Formula & Space group & System & Method & Remark & Result \\
\hline
silicon carbide & P6$_{3}$mc & Si primary knock-on atom (PKA), 4H polytype, on one of the polytype's inequivalent sites, bonded to 4 C, 192-atom cell at 0 K, kicked about 3° off the line of one of its bonds, towards that neighbour, 3° from pointing at a bonded neighbour, 109° from the c axis, on a line that passes 0.1 Å from the C atom 1.9 Å ahead & r²SCAN molecular dynamics & - & peak kinetic energy of the most energetic secondary recoil for a primary recoil of 11.9 eV 5.4 eV; peak kinetic energy of the most energetic secondary recoil for a primary recoil of 14.3 eV 6.9 eV; peak kinetic energy of the most energetic secondary recoil for a primary recoil of 17.2 eV 8.7 eV; peak kinetic energy of the most energetic secondary recoil for a primary recoil of 20.6 eV 10.9 eV; peak kinetic energy of the most energetic secondary recoil for a primary recoil of 22.6 eV 12.3 eV; peak kinetic energy of the most energetic secondary recoil for a primary recoil of 24.8 eV 13.8 eV \\
silicon (100) (clean p(2×2) buckled-dimer starting surface, added fluorine coverage 13.5 nm⁻²) & - & one impact of a neutral 25 eV Ar atom, incident along the normal, aimed at a point 0.1 Å from the middle of the widest gap between the top atoms, on a line that passes 1.44 Å from F 0.5 Å below the top and 0.89 Å from Si 3.5 Å below the top, slab at 0 K, depths below the host's highest atom, negative above it & r²SCAN molecular dynamics & one trajectory, not a mean & E$_{kin}$,proj(t = 1.2 fs) 25.03 eV; E$_{kin}$,proj(t = 7.1 fs) 25.00 eV; E$_{kin}$,proj(t = 13 fs) 24.76 eV; E$_{kin}$,proj(t = 19 fs) 23.69 eV; E$_{kin}$,proj(t = 25.2 fs) 20.76 eV; E$_{kin}$,proj(t = 31.9 fs) 18.85 eV \\
Ge dangling bond (backed by two Si and one Ge) with added F near the interface of SiO2 on relaxed Si0.25Ge0.75(001) & - & 0.9 Å into the Si0.25Ge0.75 from interface 1 & HSE06 & one site in one model & net spin magnetic moment in charge state 0 0.00 μ_B; shortest interatomic distance from the F atom to a bonded neighbour, Ge, charge state 0 1.77 Å; net atomic charge on the F atom from IAO population analysis, charge state 0 -0.54 e \\
reactant complex of the gas-phase reaction MoH2Cp2 + cyclo[OSiH2OSiH2OSiH2OSiH2] → MoH(OSiH2OSiH2OSiH2OSiH3)Cp2 & - & singlet; second reactant: a molecular model of a siloxane ring of four Si; surface modeled: silica & ωB97X-D3(BJ) & - & ΔS(298 K, 1 bar) relative to separated reactants -177.6 J/(mol K); net Hirshfeld charge on the first reactant moiety 0.04 e \\
Sc(C$_{2}$H$_{4}$)I$_{2}$ adsorbed on the Al/Sc-terminated Al$_{3}$Sc(111) surface & - & - & rev-vdW-DF2 & - & shortest adsorbate-to-substrate Sc–Al bond distance 2.79 Å; d$_{min}$(Sc_ads-Sc_surf) 3.46 Å; shortest adsorbate-to-substrate C–Sc bond distance 2.30 Å; shortest adsorbate-to-substrate H–Sc bond distance 2.25 Å; shortest adsorbate-to-substrate C–Al bond distance 2.13 Å; shortest adsorbate-to-substrate I–Sc bond distance 3.01 Å \\
low-density a-InGaZnO$_{4}$ model with ρ = 5.24 g·cm⁻³ & - & Zn atom (bonded to 4 O at 1.94 to 2.05 Å), defect-free, quenched sample 3 & HSE06 on r²SCAN geometries & such values missed their lab check; a learned potential made the glass & ⁶⁷Zn quadrupolar coupling constant C_Q 30.3 MHz \\
amorphous In-Ga-Zn oxide (In:Ga:Zn = 1:3:6) & - & Zn atom (bonded to 4 O; 2.35 Å from the defect) at interstitial H (charge -1; as a hydroxyl; nearest metals Zn at 2.4 Å, Zn at 2.4 Å, Zn at 2.6 Å, Zn at 2.7 Å and In at 2.7 Å) & HSE06 on r²SCAN geometries & such values missed their lab check; a learned potential made the glass; it may ionize in a larger cell; metals trap two of the electrons, and in HSE06 such forms are almost never as stable as charge +1 & ⁶⁷Zn quadrupolar coupling constant C_Q 10.4 MHz \\
the gas-phase reaction IrCl(CO)2 → Ir(CO)2 + Cl & - & - & a collision-limit estimate on r²SCAN-D4//PBE0-D3(BJ) & not checked against measurements; spin-orbit coupling is treated only roughly & upper-limit estimate of log10(k$_{∞}$ / s⁻¹) at T = 200 °C -28.4; upper-limit estimate of log10(k$_{∞}$ / s⁻¹) at T = 300 °C -20.6; upper-limit estimate of log10(k$_{∞}$ / s⁻¹) at T = 400 °C -15.2 \\